Simulation summary

A Ga atom (bonded to 4 O; 3.61 Å from the defect) at an O vacancy (charge +2; the missing O was bonded to 2 Ga and 1 Zn; nearest metals Ga at 2.3 Å, Zn at 2.4 Å, Ga at 2.6 Å, Ga at 3.5 Å and Ga at 3.6 Å) in non-crystalline In–Ga–Zn oxide with [In]:[Ga]:[Zn] = 1:4:1 was studied in r2SCAN meta-GGA (remark: not checked against measurements; a learned potential made the glass; without the cell's charged background, about 0.2 eV higher per unit of positive charge; with the core hole its sign may differ), where its initial-state Ga 1s core-level binding energy shift relative to the Ga average in the defect-free film equals -0.03 eV and its ΔEB(Ga 1s, initial state) with respect to the same site in the defect-free cell equals -0.04 eV.
A Ga atom (neighbours O at 1.75, 1.79 and 1.82 Å; nearest metal Ga at 2.84 Å; 2.15 Å from the defect) at an O vacancy (charge +2; the missing O was bonded to 2 Ga; nearest metals Ga at 2.2 Å, Ga at 2.7 Å, Ga at 2.9 Å, In at 3.4 Å and In at 3.5 Å) in amorphous In-Ga oxide (In:Ga = 1:2) was studied in r2SCAN meta-GGA (remark: not checked against measurements; a learned potential made the glass; without the cell's charged background, about 0.2 eV higher per unit of positive charge; with the core hole its sign may differ), where its initial-state Ga 1s core-level binding energy shift relative to the Ga average in the defect-free film equals 1.11 eV and its ΔEB(Ga 1s, initial state) with respect to the same site in the defect-free cell equals 1.51 eV.
Within r2SCAN meta-GGA, a Ga atom (bonded to 5 O; 3.26 Å from the defect) at an O vacancy with one H 2.4 Å away (charge -1; as H on metal; the missing O was bonded to 2 Ga and 1 Zn; the metals nearest to the vacant site are Ga at 1.5 Å, Zn at 1.7 Å, Ga at 2.1 Å, Ga at 2.6 Å and Ga at 2.9 Å) in amorphous Ga-Zn oxide (Ga:Zn = 5:1) (remark: not checked against measurements; a learned potential made the glass; metals trap two of the electrons; without the cell's charged background, about 0.2 eV higher per unit of positive charge; with the core hole its sign may differ) is found to have an initial-state Ga 1s core-level binding energy shift relative to the Ga average in the defect-free film of 0.15 eV and a ΔEB(Ga 1s, initial state) with respect to the same site in the defect-free cell of 0.06 eV.
Within r2SCAN meta-GGA, a Ga atom (bonded to 4 O; 3.78 Å from the defect) at interstitial H (charge -1; as H on metal; nearest metals In at 1.9 Å, In at 2.0 Å, Ga at 2.7 Å, In at 3.1 Å and Zn at 3.2 Å) in amorphous In-Ga-Zn oxide (In:Ga:Zn = 2:3:1) (remark: not checked against measurements; a learned potential made the glass; usually not the lowest form at this charge; includes a lasting rearrangement of the glass; without the cell's charged background, about 0.2 eV higher per unit of positive charge; with the core hole its sign may differ) is found to have an initial-state Ga 1s core-level binding energy shift relative to the Ga average in the defect-free film of -0.03 eV and a ΔEB(Ga 1s, initial state) with respect to the same site in the defect-free cell of -0.36 eV.
A Ga atom (bonded to 4 O and 1 H; to 5 O without the defect; 1.73 Å from the defect) at an O vacancy holding one H (charge -1; as H on metal; the missing O was bonded to 1 Ga and 3 Zn; nearest metals Zn at 1.7 Å, Ga at 1.7 Å, Zn at 1.8 Å, Zn at 2.1 Å and Zn at 3.7 Å) in amorphous gallium zinc oxide with an atomic Ga:Zn ratio of 1:1 was studied in r2SCAN meta-GGA (remark: not checked against measurements; a learned potential made the glass; it may ionize in a larger cell; metals trap two of the electrons; without the cell's charged background, about 0.2 eV higher per unit of positive charge; with the core hole its sign may differ), where its initial-state Ga 1s core-level binding energy shift relative to the Ga average in the defect-free film equals -0.10 eV and its ΔEB(Ga 1s, initial state) with respect to the same site in the defect-free cell equals 0.19 eV.
A Ga atom (with a share of the trapped electrons; neighbours O at 1.90, 1.90 and 1.92 Å; nearest metal Ga at 2.46 Å; 3.9 Å from the defect) at an O vacancy holding one H (charge -1; as H on metal; the missing O was bonded to 2 Ga and 1 Zn; nearest metals Ga at 1.6 Å, Zn at 1.8 Å, Ga at 3.1 Å, Zn at 3.4 Å and Ga at 3.5 Å) in amorphous gallium zinc oxide with an atomic Ga:Zn ratio of 2:1 was studied in r2SCAN meta-GGA (remark: not checked against measurements; a learned potential made the glass; metals trap two of the electrons; without the cell's charged background, about 0.2 eV higher per unit of positive charge; with the core hole its sign may differ), where its initial-state Ga 1s core-level binding energy shift relative to the Ga average in the defect-free film equals -0.14 eV and its ΔEB(Ga 1s, initial state) with respect to the same site in the defect-free cell equals 0.02 eV.
A Ga atom (bonded to 5 O; 3.33 Å from the defect) at interstitial H (charge +1; as a hydroxyl; nearest metals Ga at 2.4 Å, Ga at 2.4 Å, Ga at 2.8 Å, Ga at 3.0 Å and Ga at 3.3 Å) in amorphous Ga2O3 was studied in r2SCAN meta-GGA (remark: not checked against measurements; a learned potential made the glass; without the cell's charged background, about 0.2 eV higher per unit of positive charge; with the core hole its sign may differ), where its initial-state Ga 1s core-level binding energy shift relative to the Ga average in the defect-free film equals 0.16 eV and its ΔEB(Ga 1s, initial state) with respect to the same site in the defect-free cell equals 0.14 eV.
A Ga atom (with a share of the trapped electrons; neighbours O at 1.85, 1.88 and 1.90 Å; nearest metal In at 2.62 Å; 2.1 Å from the defect) at an O vacancy holding one H (charge -1; as H on metal; the missing O was bonded to 1 In and 2 Ga; nearest metals In at 1.5 Å, Ga at 2.1 Å, Ga at 2.1 Å, In at 3.2 Å and Ga at 3.4 Å) in amorphous In-Ga oxide (In:Ga = 2:1) was studied in r2SCAN meta-GGA (remark: not checked against measurements; a learned potential made the glass; the structure isn't a minimum in HSE06; it may ionize in a larger cell; metals trap two of the electrons, and in HSE06 such forms are almost never as stable as charge +1; without the cell's charged background, about 0.2 eV higher per unit of positive charge; with the core hole its sign may differ), where its initial-state Ga 1s core-level binding energy shift relative to the Ga average in the defect-free film equals -0.14 eV and its ΔEB(Ga 1s, initial state) with respect to the same site in the defect-free cell equals -0.03 eV.
A Ga atom (bonded to 4 O; 3.77 Å from the defect) at an O vacancy (charge 0; the missing O was bonded to 3 Ga; nearest metals Ga at 1.4 Å, Ga at 1.6 Å, Ga at 2.8 Å, Ga at 3.2 Å and Ga at 3.4 Å) in amorphous indium gallium oxide with an atomic In:Ga ratio of 1:5 was studied in r2SCAN meta-GGA (remark: not checked against measurements; a learned potential made the glass; with the core hole its sign may differ), where its initial-state Ga 1s core-level binding energy shift relative to the Ga average in the defect-free film equals 0.29 eV and its ΔEB(Ga 1s, initial state) with respect to the same site in the defect-free cell equals 0.11 eV.
Within r2SCAN meta-GGA, a Ga atom (bonded to 5 O; 2.46 Å from the defect) at interstitial H (charge +1; as a hydroxyl; nearest metals Zn at 2.3 Å, Zn at 2.4 Å, Ga at 2.5 Å, Zn at 2.6 Å and Ga at 2.7 Å) in amorphous In-Ga-Zn oxide (In:Ga:Zn = 1:3:6) (remark: not checked against measurements; a learned potential made the glass; without the cell's charged background, about 0.2 eV higher per unit of positive charge; with the core hole its sign may differ) is found to have an initial-state Ga 1s core-level binding energy shift relative to the Ga average in the defect-free film of 0.09 eV and a ΔEB(Ga 1s, initial state) with respect to the same site in the defect-free cell of 0.29 eV.
Within r2SCAN meta-GGA, a Ga atom (neighbours O at 1.86, 1.87 and 1.90 Å; H at 1.57 Å; nearest metal Zn at 2.99 Å; 1.57 Å from the defect) at an O vacancy holding two H (charge +2; as one H on metal and a hydroxyl; the missing O was bonded to 2 Ga and 1 Zn; nearest metals Ga at 1.6 Å, Zn at 2.7 Å, Ga at 2.8 Å, Ga at 2.8 Å and Ga at 3.1 Å) in non-crystalline In–Ga–Zn oxide with [In]:[Ga]:[Zn] = 1:2:1 (remark: not checked against measurements; a learned potential made the glass; without the cell's charged background, about 0.2 eV higher per unit of positive charge; with the core hole its sign may differ) is found to have an initial-state Ga 1s core-level binding energy shift relative to the Ga average in the defect-free film of 0.22 eV and a ΔEB(Ga 1s, initial state) with respect to the same site in the defect-free cell of 0.14 eV.